Computed values

1. CoV2O6 (C2/c): r2SCAN+U elastic modulus c44 23.5 GPa, elastic modulus c55 34.2 GPa, elastic modulus c66 46.6 GPa, elastic modulus c15 -0.9 GPa, elastic modulus c25 -6.2 GPa, elastic modulus c35 -1.6 GPa
2. Rh2FeGa (P4/mmm): r2SCAN elastic modulus c11 262 GPa, elastic modulus c12 208 GPa, elastic modulus c13 175 GPa, elastic modulus c33 309 GPa, elastic modulus c44 110 GPa, elastic modulus c66 122 GPa
3. Ni2Rh4IrPt (P4/mmm): r2SCAN elastic modulus c11 374 GPa, elastic modulus c12 208 GPa, elastic modulus c13 189 GPa, elastic modulus c33 359 GPa, elastic modulus c44 160 GPa, elastic modulus c66 167 GPa
4. TaNiPt4 (Cmmm): r2SCAN elastic modulus c11 346 GPa, elastic modulus c12 203 GPa, elastic modulus c13 225 GPa, elastic modulus c22 368 GPa, elastic modulus c23 199 GPa, elastic modulus c33 346 GPa